{"formula": "C1 Nb2 Sb1(11-20) surface", "sg": "R-3m", "case": "thickness t = 9.8 Å", "xc": "BLYP", "electronic density of states near the Fermi level (within about 0.2 eV) [states/eV per atom]": 0.715}
{"formula": "Ru1 Si1 Ta1(010) surface", "sg": "P2_1/m", "case": "thickness t = 5.6 Å", "xc": "PBEsol+DMFT", "maximum PM-phase persistent d-shell moment [μB]": 0.169, "instantaneous d-shell moment (maximum over sites) [μB]": 1.506, "quasiparticle mass enhancement factor m*/mb": 1.082}
{"formula": "Ni5 Pt3", "sg": "P4/mmm", "xc": "r2SCAN", "lowest zone-center optical phonon frequency (negative if imaginary) [cm^-1]": 58.08}
{"formula": "Bi1 Co3 La3", "sg": "P6_3/m", "xc": "SevenNet-l3i5 (machine-learned potential)", "c44 [GPa]": 17.46, "ν_VRH": 0.337, "polycrystalline P-wave velocity [km/s]": 3.205, "transverse sound velocity vt of the polycrystalline aggregate [km/s]": 1.590, "Debye temperature from elastic constants [K]": 180.5}
{"formula": "Fe1 Pt3", "sg": "P4/mmm", "case": "Cr-for-Fe substitution, substitution level 1/8", "xc": "r2SCAN", "electronic density of states near the Fermi level (within about 0.4 eV) [states/eV per atom]": 0.761, "spin polarization around the Fermi energy [%]": -11.27, "net magnetic moment of the simulation cell (spin only) [μB]": 2.112, "largest atomic spin magnetic moment [μB]": 3.539}
{"formula": "Au4 Pd3 Sc1 Ti1", "sg": "Cm", "xc": "HSE12", "electronic density of states near the Fermi level (within about 0.4 eV) [states/eV per atom]": 0.343, "excess enthalpy over a mechanical mixture of C2/m Sc2Pd3Au4 and C2/m Ti2Pd3Au4 [meV/atom]": 5.382}
{"formula": "Ta2MoN3", "sg": "P-6m2", "xc": "r2SCAN", "unit cell dimension a [Å]": 2.924, "unit cell dimension c [Å]": 8.560}
{"formula": "Mn3 Pt1 S8", "sg": "R-3m", "case": "free-standing 2D crystal, 2-layer slab", "xc": "rVV10", "valence band maximum below the vacuum level [eV]": 6.10}
{"formula": "Co1 Fe4 Mn2 Ni1 Pd4", "sg": "Pmm2", "xc": "HSE03", "net magnetization [μB per atom]": 2.07}
{"formula": "Hf3S3Se2Te", "sg": "P3m1", "case": "Br substituting for Te, 1 in 4", "xc": "rVV10", "electronic density of states near the Fermi level (within about 0.4 eV) [states/eV per atom]": 0.262}
{"formula": "Ca2 Cu3 Ga4 In1", "sg": "P-4m2", "case": "Pb-for-In substitution, substitution level 1/4", "xc": "optPBE-vdW", "electronic density of states near the Fermi level (within about 0.4 eV) [states/eV per atom]": 0.383}
{"formula": "Sc6Se2S3", "sg": "C2/m", "case": "(010) surface, 5.5 Å film", "xc": "r2SCAN", "surface energy σ [J m⁻²]": 1.08}